Calculated properties

We ran HSE06 hybrid DFT on Li incorporated on the Al sublattice in w-aluminum nitride (charge -1, spin 1/2, about C3v symmetry, nucleus: Li with 4 N at 1.95 to 2.37 Å, part of the defect, 2.37 Å from the atom with the most spin) and found that its principal ⁷Li hyperfine value (smallest in size) is -2.19 MHz, its principal ⁷Li hyperfine value (middle in size) is -9.80 MHz and its principal ⁷Li hyperfine value (largest in size) is -9.80 MHz.